DFT results

chalcopyrite AgGaS₂ (space group I4̄2d, No. 122); HSE06@PBE; calculated direct band gap: 2.161 eV; vs observed: band gap 2.75 eV (298 K)